Computed values

1. reaction chain-C6* → CCCCC* + C* on Si-terminated IrSi(011) (axes b < a < c), chain-C6: a chain of bare carbon atoms: optB88-vdW//rev-vdW-DF2 (remark: the same calculation in rev-vdW-DF2 missed its lab check) reaction barrier measured from the adsorbed reactant 2.22 eV
2. CH3N(a) → CH2N(a) + H(a) on NiSi(111)-Ni/Si: r2SCAN+rVV10//rev-vdW-DF2 (remark: not checked against measurements) reaction energy E_rxn, non-interacting separate adsorbates -0.33 eV
3. a-SiO2 with a surface OH coverage of 4.1 per nm², reaction O-H* + MoOCl4 → O-MoOCl3* + HCl, supercell area of 1.45 nm²: r2SCAN+rVV10 (remark: not checked against measurements; one patch of a glass that a learned potential made; the slab has a lower form) energy change of reaction from isolated reactants to adsorbed products -0.47 eV, overall reaction energy, separated reactants to separated products 0.03 eV, ΔEr for non-interacting reactants going to non-interacting products, with the surface annealed -0.50 eV, byproduct desorption energy, E_des 0.50 eV
4. bare Ru(0001), surface Ru atom (bonded to 9 Ru, and to O of the adsorbate; level with the adsorbate-free surface's top heavy atom; one of 3 alike) beside the adsorbed product of the step H2O → OH* + H* (H2O dissociates at a bond to H), coverage 0.99 per nm²: r2SCAN+rVV10 (remark: the product may have lower forms) min. Ru-Ru bond distance 2.59 Å, maximum Ru–Ru bond length 2.73 Å, Ru–O bond length to the adsorbate 2.17 Å
5. Al3Sc in Pm-3m, Cr on Al's site: r2SCAN meta-GGA q_Bader(Cr) -0.17 e, local magnetic moment on Cr 3.56 μB, relaxation volume ΔV_rel 2.3 Å³, d_min(Cr-Al) 2.84 Å, d_min(Cr-Sc) 2.94 Å
6. an extra La atom in amorphous sp²-bonded BN, charge +1, Fermi level at mid-gap, mean over cells' lowest sites: PBEsol on r2SCAN geometries (remark: not checked against measurements; the glass is a bond-switching model; the glass settled further in some cells) solution energy with bulk lanthanum as the reference state -3.13 eV, solution energy relative to a free La atom -7.87 eV
7. NiAl(110) (clean surface), surface Al atom (bonded to 6 Ni and 2 Al, and to O of the adsorbate; 0.2 Å above the adsorbate-free surface's top heavy atom) beside reacted MoOCl4 (split into Cl3MoO (on Al and Ni) and Cl (on Al and Ni)), at a coverage of 1.08/nm²: r2SCAN ΔSCF on r2SCAN+rVV10 geometries (remark: its lab check passed, but had no case like this; its calibration, in a metal, may not carry over; other products may be lower) Al 2p3/2 core-level binding energy (CLBE, Fermi-level reference, aligned to one measured peak) 72.94 eV
8. the fifth transition state in the aqueous cleavage of the Si-N bond of Si(NH2)3-NHSi(CH3)3 (a cluster model of SiCN) by HF with H3O⁺, 3 further explicit waters, etchant at 1 mol/L, its parts already together, associative path; at this point: H transfer: ωB97M-V/SMD//B3LYP-D4 Si-N WBO (bond to leaving group) 0.50, IAO partial charge of the central Si 1.77 e, net atomic charge of the leaving N from IAO population analysis -0.93 e
9. formation of WH(SiH3)(CO)5 from W(CO)5 and SiH4 by gas-phase oxidative addition: ωB97X-D3(BJ) (remark: the bond is only partly broken in the product) r(Si···H) in the product (cleaved bond) 1.66 Å, product Mayer bond order for the broken silicon–hydrogen bond 0.47, distance between the newly bonded W and Si atoms in the product 2.68 Å, Mayer bond order between the newly bonded W and Si atoms in the product 0.50, distance between the newly bonded W and H atoms in the product 1.81 Å, Mayer bond order between the newly bonded W and H atoms in the product 0.42
10. gas-phase reaction [MgBr2]2 → 2 MgBr2: a collision-limit estimate on r2SCAN-D4//PBE0-D3(BJ) (remark: not checked against measurements) common logarithm of an upper bound on the high-pressure-limit rate constant in s⁻¹ at 200 °C -0.8, common logarithm of an upper bound on the high-pressure-limit rate constant in s⁻¹ at 300 °C 2.3, common logarithm of an upper bound on the high-pressure-limit rate constant in s⁻¹ at 400 °C 4.5
11. F_O in amorphous In-Ga oxide (In:Ga = 1:2), n-type limit (EF at the CBM), references ½F2 and ½O2: DD-PBE0 (remark: a learned potential made the glass; not checked against measurements; some sites trap no further electrons; some of its traps are shallow in r2SCAN, and may ionise in a larger cell) σ of the defect formation energy E^f over all sampled sites for q = -1 0.67 eV
12. free pair of neutral strontium and platinum atoms, minimum-energy electronic state among those found: scalar-relativistic r2SCAN excitation energy from the lowest to the next electron configuration found at 0.35 Å 0.77 eV, excitation energy from the lowest to the next electron configuration found at 0.4 Å 0.39 eV, excitation energy from the lowest to the next electron configuration found at 0.45 Å 0.26 eV, excitation energy from the lowest to the next electron configuration found at 0.5 Å 0.37 eV, excitation energy from the lowest to the next electron configuration found at 0.6 Å 0.35 eV, excitation energy from the lowest to the next electron configuration found at 0.7 Å 0.40 eV
13. bare W(110), reaction Mo(CO)6 → Mo(CO)6* (between the inhibitors) at a full inhibitor layer of (dimethylamino)trimethylsilane (bound by SiMe3(NMe2) → SiC5H14N* + ½ H2; 2.0 per nm²), 1.48 nm² cell: rev-vdW-DF2//r2SCAN+rVV10 (remark: not checked against measurements; the inhibitors move aside, over an unknown barrier) energy change of reaction from isolated reactants to adsorbed products -3.18 eV
14. uncovered (100) face of copper, surface Cu atom (bonded to 8 Cu, and to 2 C of the adsorbate; 0.1 Å above the adsorbate-free surface's top heavy atom; one of 2 alike) beside intact adsorbed pyridine, at a coverage of 0.99/nm²: r2SCAN on r2SCAN+rVV10 geometries net Bader charge of the copper atom in the ground state 0.12 e, final-state partial charge on Cu from Bader analysis, including the charge of the core hole 0.59 e
15. an isolated pair of neutral Al and Os atoms, lowest electronic state found, relative to the separate atoms: scalar-relativistic ωB97M-V (remark: not checked against measurements; lacks spin-orbit coupling, which matters here) interatomic potential at 1.5 Å 11.04 eV, interatomic potential at 1.6 Å 6.148 eV, interatomic potential at 1.8 Å 0.545 eV, interatomic potential at 2 Å -1.599 eV, interatomic potential at 2.2 Å -2.270 eV
16. rutile TiO2 in P42/mnm, interstitial Si: DD-RSH-CAM (remark: this charge state isn't settled) nearest-neighbor Si-O distance (charge state +4) 1.61 Å, nearest-neighbor Si-O distance (charge state +3) 1.61 Å
17. bare W(110) versus amorphous Si3N4 with 4.3 NH2 and 4.3 NH per nm², initial uptake of HfI4 after the inhibitor trimethoxy(propyl)silane (100 Pa; a full layer wherever it stays), precursor at 10 Pa: transition-state theory on optB88-vdW//r2SCAN+rVV10 (no better than guessing on published processes) (remark: r2SCAN+rVV10 missed its lab check on sticking probabilities; first steps on ideal surfaces, not a film's selectivity; one patch of a glass that a learned potential made; the limits are for a further step that takes 1 s or no time; the slab has a lower form; this approach missed its lab check on selectivity) lower bound on log10(r_uptake on W(110) / r_uptake on Si3N4) at 150 °C -5.5, maximum log10 ratio of uptake rates, W(110) over Si3N4, at 150 °C (upper bound) -2.7
18. amorphous mixed oxide of indium, gallium and zinc in the atomic proportions 2:1:1, Ga atom (neighbours O at 1.84, 1.85, 1.86, 2.08 and 2.11 Å; nearest metal Zn at 2.87 Å; 2.54 Å from the defect) at interstitial H (charge +1; as a hydroxyl; nearest metals Zn at 2.5 Å, Ga at 2.5 Å, In at 2.6 Å, Ga at 2.7 Å and In at 2.8 Å): HSE06 ΔSCF on r2SCAN geometries (remark: not checked against measurements; a learned potential made the glass; without the cell's charged background, about 0.2 eV higher per unit of positive charge) Ga 2p XPS binding energy shift vs. the mean over Ga atoms in the defect-free film 0.13 eV
19. OH⁻ attack on SiF3-H in water leading to Si–H cleavage, associative pathway, 3 additional explicit waters, etchant concentration 1 mol/L: B3LYP-D4/C-PCM (remark: this method missed its lab check) free energy rise between the two structures that determine the ωB97M-V barrier (25 °C) 102.2 kJ mol⁻¹
20. underdense amorphous InGaZnO4 of density 5.24 g/cm³, Ga atom (bonded to 5 O; to 4 O without the defect; 2.84 Å from the defect) at an O vacancy (charge +2; the missing O was bonded to 1 In, 1 Ga and 1 Zn; nearest metals In at 2.2 Å, Zn at 2.2 Å, Ga at 2.8 Å, Zn at 3.1 Å and In at 3.5 Å): r2SCAN meta-GGA (remark: not checked against measurements; a learned potential made the glass; includes a lasting rearrangement of the glass; without the cell's charged background, about 0.2 eV higher per unit of positive charge; with the core hole its sign may differ) initial-state Ga 1s core-level shift (CLS) from the mean Ga binding energy in the defect-free film 0.66 eV, Ga 1s BE shift (initial state only, same atom, defective minus pristine) 0.89 eV
21. reaction BHF(g) + e⁻ → BF⁺(g) + H⁻(g) + e⁻: ωB97M-V//ωB97X-D3(BJ) (remark: not checked against measurements) 0 K thermochemical threshold energy 12.26 eV
22. Σ3 asymmetric tilt grain boundary in face-centred cubic aluminum that joins an (55-1) plane to an (117) plane about the [1-10] tilt axis: LAK + Landauer transport (remark: the same calculation in r2SCAN missed its lab check) area-normalized resistance 0.247 fΩ m², mean reflection coefficient for electrons arriving from the (55-1) grain 23.9 %, mean reflection coefficient for electrons arriving from the (117) grain 27.1 %, Landauer conductance divided by cross-sectional area 1.032 ×10¹⁵ S/m²
23. Cu2O(100) with 5.6 bridging OH per nm² (a model of copper's native oxide), carrying the product of O-H* + Ru(PhEt)(Et-chd) → O-Ru(PhEt)(Et-chd·H)*, H2 adsorbed, 1.43 nm² cell: transition-state theory on r2SCAN+rVV10 (remark: not checked against measurements) kB T² d ln k_des/dT for molecular desorption at 250 °C 0.02 eV, log10 of the prefactor of molecular desorption in s⁻¹ at 250 °C 12.4, log10(k_des/s⁻¹) for molecular desorption at 150 °C 12.2, log10(k_des/s⁻¹) for molecular desorption at 250 °C 12.2, log10(k_des/s⁻¹) for molecular desorption at 350 °C 12.2, log10(k_des/s⁻¹) for molecular desorption at 450 °C 12.2
24. bare CoSi2(111), ending in a Si-Co-Si trilayer, surface Si atom (bonded to 3 Co and 3 Si, and to Al of the adsorbate; 0.1 Å below the adsorbate-free surface's top heavy atom) beside intact adsorbed AlMe3, coverage 0.91 per nm²: r2SCAN+rVV10 (remark: at best metastable, as a reacted form is lower) shortest Si–Co bond 2.22 Å, largest bond length d(Si–Co) 2.28 Å, min. Si-Si bond distance 2.55 Å, maximum Si–Si bond length 2.56 Å, Si–Al bond length to the adsorbate 2.54 Å